Compound & Method & Shortest bond from adsorbate W to surface W [angstrom] & Minimum bond length from adsorbed-species fluorine to surface tungsten [angstrom] & Longest intra-adsorbate W-F bond length [angstrom] \\
\hline
WF$_5$ adsorbed on the W(110) surface & rev-vdW-DF2 & 2.67 & 2.18 & 2.01 \\